[DFT-LDA] ordered Na0.25Li0.75GaS2 [No. 81] (remark: doubtful: it includes the strain energy of another functional's geometry): mixing energy relative to NaGaS2 and LiGaS2 in the I-42d structure = 14.18 meV per atom